First-principles data

r²SCAN+rVV10 gives the (10-10) 180° domain wall in R3c LiNbO₃ (the X wall) (remark: not checked against measurements) a theoretical electronic band gap (of a single domain, on the supercell's k-mesh) of 4.0 eV, a theoretical electronic band gap (with the walls, on the supercell's k-mesh) of 3.2 eV, a VBM shift relative to a single domain of 0.19 eV and a conduction-band edge shift relative to a single domain of -0.63 eV. DFT (PBEsol) predicts that polar orthorhombic ZrO₂ (space group 29) with a cation-site Si fraction of 6.25% ((001) film at -1% biaxial strain, one quasi-random Zr30Si2O64 cell) (remark: not checked against measurements) has a theoretical electronic band gap (counting any defect levels) of 3.7 eV. HSE06 on r²SCAN+rVV10 geometries predicts that a perovskite (CaTiO₃)_8 cell with 1 O missing and Ga occupying 2 of the Ti positions (lowest arrangement found, stress-free, space group Pm) (remark: not checked against measurements) has a theoretical electronic band gap of 4.0 eV. HSE06 on r²SCAN+rVV10 geometries predicts that germanium-doped Hf₀.₅Zr₀.₅O₂, antipolar orthorhombic phase (Pbca), dopant concentration 6.25% of cation sites (clamped to the polar phase's (001) plane at +1% biaxial strain, in its own lowest orientation, one quasi-random Hf15Zr15Ge2O64 cell) (remark: not checked against measurements) has a theoretical electronic band gap (counting any defect levels) of 5.0 eV. hybrid DFT (HSE06) gives wz-Ga₀.₇₅Sc₀.₂₅N with a cation-site La concentration of 12.5% (stress-free, one quasi-random Ga30Sc12La6N48 cell) (remark: this method missed its lab check) a theoretical electronic band gap (counting any defect levels) of 2.9 eV. DFT (LDA) predicts that a bilayer of α-In2Se3-type Ga2Se3 (fourfold side down) on α-In2Se3-type Ga2Se3 (fourfold side up) in AcBbA BaAcB stacking (sites lettered from the bottom, anions in capitals) (remark: not checked against measurements) has a theoretical electronic band gap of 0.8 eV. HSE06 on r²SCAN+rVV10 geometries predicts that rock salt AlN with Zn on 18.8% of the cation sites and compensating vacancies on 6.25% of the N sites (stress-free, one quasi-random Al39Zn9N45 cell) (remark: this method missed its lab check) has a theoretical electronic band gap (counting any defect levels) of 2.8 eV. HSE06 on r²SCAN+rVV10 geometries gives polar orthorhombic (Pca21) Hf0.5Zr0.5O2 with Al on 12.5% of the cation sites and F on 6.25% of the anion sites (stress-free, one quasi-random Hf14Zr14Al4O60F4 cell, uniform polarization reversal through the tetragonal structure) (remark: a more distorted form of the stress-free polar phase is lower; the tetragonal structure is distorted) a theoretical electronic band gap (at the transition state) of 5.8 eV. hybrid DFT (HSE06) predicts that monoclinic HfO₂, space group P21/c, with Gd on 6.25% and Nb on 6.25% of cation sites (stress-free, one quasi-random Hf28Gd2Nb2O64 cell) (remark: not checked against measurements; 4f levels left out) has a theoretical electronic band gap (counting any defect levels) of 4.6 eV. HSE06 on r²SCAN+rVV10 geometries predicts that Pca2₁ HfO₂ with Ga on 12.5% and Ta on 12.5% of the cation sites (stress-free, one quasi-random Hf24Ga4Ta4O64 cell) (remark: not checked against measurements) has a theoretical electronic band gap (counting any defect levels) of 5.2 eV. HSE06 on r²SCAN+rVV10 geometries predicts that t-Hf₀.₅Zr₀.₅O₂ (space group P42/nmc) co-doped with 3.12% Al and 3.12% Ga on cation sites plus 1.56% compensating V_O per O site (stress-free, one quasi-random Hf15Zr15AlGaO63 cell) (remark: not checked against measurements) has a theoretical electronic band gap (counting any defect levels) of 5.8 eV. HSE06 on r²SCAN+rVV10 geometries gives Cd-substituted polar orthorhombic HfO₂ with Cd on 6.25% of cation sites and 3.12% of the O sites vacant to compensate it (stress-free, one quasi-random Hf30Cd2O62 cell) (remark: not checked against measurements) a theoretical electronic band gap (counting any defect levels) of 4.6 eV. HSE06 on r²SCAN+rVV10 geometries predicts that monoclinic (P21/c) ZrO2 with Ge on 18.8% of the cation sites (stress-free, one quasi-random Zr26Ge6O64 cell) (remark: not checked against measurements; the monoclinic phase is strongly distorted) has a theoretical electronic band gap (counting any defect levels) of 5.2 eV. DFT (LDA) predicts that Pca2₁ ZrO₂ with Y on 12.5% and Nb on 12.5% of the cation sites (stress-free, one quasi-random Zr24Y4Nb4O64 cell) (remark: not checked against measurements) has a theoretical electronic band gap (counting any defect levels) of 3.1 eV. HSE06 on r²SCAN+rVV10 geometries predicts that Sc/F co-substituted polar orthorhombic ZrO₂, Sc at 3.12% of the cation sublattice and F at 1.56% of the anion sublattice (stress-free, one quasi-random Zr31ScO63F cell, uniform polarization reversal with oxygen crossing the cation planes, through Pbcm) has a theoretical electronic band gap (at the transition state) of 5.5 eV. hybrid DFT (HSE06) gives tetragonal ZrO₂ in P42/nmc with Ge on 6.25% of cation sites, dopants filling adjacent cation planes in sequence, normal to b of the polar phase (stress-free, Zr30Ge2O64 cell) (remark: not checked against measurements) a theoretical electronic band gap (counting any defect levels) of 5.8 eV.